Calculated properties

When Al2GaBN4 (No. 25) is calculated with MACE-MPA-0 (machine-learned potential), the shear modulus (VRH average) is 116.4 GPa, the VRH Young's modulus is 295.4 GPa, the Poisson's ratio ν_H in the Hill approximation is 0.269, the theoretical Vickers hardness (H_v, empirical model) is 17.58 GPa, the isotropic aggregate V_P is 9.443 km/s and the transverse wave speed c_T in a polycrystalline solid is 5.311 km/s.
We ran PET-OMat-S (machine-learned potential) on intermetallic TaFePtNi (No. 99) and found that its shear modulus (VRH average) is 76.56 GPa, its VRH Young's modulus is 202.8 GPa, its C11 is 310.4 GPa, its C12 is 109.2 GPa, its C13 is 161.3 GPa and its C33 is 251.1 GPa.